First-principles data

Ga1 La1 O5 Ti1(1 0 0) surface in C2/c, #15, O termination above O and LaGaTiO, from the bulk band edges by r2SCAN -> valence band maximum below the vacuum level 6.57 eV
Ag2 Hg1 S2 Se2 Sn1(0 0 1) surface in C2, #5, half a plane of Hg termination above Se, from the bulk band edges by HSE06 -> valence band maximum below the vacuum level 5.84 eV
Ag2InAlSe4 in I-4, (101) surface, ending in Se over In, from the bulk band edges by HSE06 -> valence band maximum below the vacuum level 6.23 eV
SrHf(AsO4)2 in C2/m, (11-2) surface, ending in O over O and O, from the bulk band edges by HSE06 -> valence band maximum below the vacuum level 8.79 eV
Gd2 O6 W1(0 0 1) surface in P212121, #19, O termination above O, O and W, from the bulk band edges by HSE06 -> valence band maximum below the vacuum level 8.71 eV
stannite-type Cu2ZnSiTe4(0 0 1) surface, half a plane of Cu termination above 2 Te, from the bulk band edges by HSE06 -> valence band maximum below the vacuum level 4.77 eV
SrLaAuTe2S in Cmcm, (100) surface, ending in SrLaAuTe2S over SrLaAuTe2S, from the bulk band edges by r2SCAN+rVV10 -> valence band maximum below the vacuum level 4.43 eV
β-ReCl4(0 1 0) surface, 2 Cl termination above 2 Cl, from the bulk band edges by HSE06 -> valence band maximum below the vacuum level 7.52 eV
Cs2TlBr5 in Pnma, (100) surface, ending in half a plane of Cs over Cs, 3 Br, 3 Br, half a plane of Cs and Tl, from the bulk band edges by HSE06 -> valence band maximum below the vacuum level 5.15 eV
YAl7N8 in Cm, (021) surface, ending in Al4N3 over N, from the bulk band edges by HSE06 -> valence band maximum below the vacuum level 6.43 eV
SrCaYBiO6 in P-1, (100) surface, ending in O over O, O and Ca2YBi, from the bulk band edges by r2SCAN -> valence band maximum below the vacuum level 6.24 eV
6H-A Ba3NiSb2O9(0001) surface, half a plane of Ni termination above BaO3, from the bulk band edges by HSE06 -> valence band maximum below the vacuum level 6.07 eV
Ba1 C2 O4(0 1 2) surface in P-1, #2, 2 O termination above O, from the bulk band edges by r2SCAN -> valence band maximum below the vacuum level 6.53 eV
Ag2 Ga2 Se3 Te1(1 1 0) surface in C2, #5, Te termination above Ga, from the bulk band edges by r2SCAN+rVV10 -> valence band maximum below the vacuum level 5.39 eV
Ba2 La2 Se5(1 0 0) surface in Cmce, #64, Ba termination above 2 Se, from the bulk band edges by HSE06 -> valence band maximum below the vacuum level 3.15 eV
AsS2 in P21, (11-1) surface, ending in S over AsS, from the bulk band edges by HSE06 -> valence band maximum below the vacuum level 5.98 eV
MgSnN2 in Pna21, (100) surface, ending in MgSnN2 over MgSnN2, from the bulk band edges by HSE06 -> valence band maximum below the vacuum level 5.94 eV
Ba5B4O10F2 in C2/c, (001) surface, ending in 2 O over B and O, from the bulk band edges by HSE06 -> valence band maximum below the vacuum level 6.52 eV
O3 Pb1 Zr1(0 1 0) surface in Cm, #8, Pb2O2 termination above O, from the bulk band edges by r2SCAN -> valence band maximum below the vacuum level 5.39 eV
B2 Mg1 O5 Sr1(1 0 0) surface in P21/c, #14, O termination above O and SrB, from the bulk band edges by HSE06 -> valence band maximum below the vacuum level 7.21 eV
B2 Cl1 La1 O4(0 1 0) surface in P-1, #2, Cl termination above La, O and O, from the bulk band edges by r2SCAN -> valence band maximum below the vacuum level 7.72 eV
Mg3In2Se6 in R3, (11-20) surface, ending in MgSe over Mg2Se2, from the bulk band edges by r2SCAN+rVV10 -> valence band maximum below the vacuum level 5.88 eV
Rb2 S5(0 1 0) surface in P212121, #19, half a plane of Rb2S2 termination above S, S, S, RbS, RbS, S, S, S and Rb2S2, from the bulk band edges by HSE06 -> valence band maximum below the vacuum level 5.00 eV
Hf1 O5 Te1(0 0 1) surface in C2/c, #15, half a plane of Te termination above O, from the bulk band edges by r2SCAN -> valence band maximum below the vacuum level 7.10 eV